Calculations on Al₂AsSb in R3m with SevenNet-0 (machine-learned potential) yield a lowest optical phonon at the zone centre (negative if imaginary) of 67.50 cm⁻¹.
Calculations on B1 zinc monoxide (+2% uniaxial deformation along [110], cell otherwise fixed) with PBEsol yield a lowest optical phonon at the zone centre (negative if imaginary) of 200.1 cm⁻¹.